Calculated properties

revPBE+D3 predicts that LaAuSb2 (space group P4/nmm, No. 129) has an elastic tensor component C33 of 92.9 GPa, an elastic tensor component C44 of 40.3 GPa and an elastic tensor component C66 of 53.3 GPa.
revPBE+D3 predicts that body-centered cubic elemental rubidium has an elastic tensor component C33 of 3.3 GPa, an elastic tensor component C44 of 2.2 GPa and an elastic tensor component C66 of 2.2 GPa. Measurements on it find a C44 of 1.71 GPa (cubic, single crystal, 170 K).
vdW-DF-cx gives cubic Laves phase MgCu2 an elastic tensor component C33 of 139 GPa, an elastic tensor component C44 of 48.0 GPa and an elastic tensor component C66 of 48.0 GPa. When it is measured, the C44 is 42.3 GPa.
rVV10 predicts that elemental sodium (Na) (space group Im-3m, No. 229) has an elastic tensor component C33 of 9.6 GPa.